## Co3RhRu3(11-20) (No. 160), 5.2 Å thin film
vdW-DF2 results
work function Φ: 4.51 eV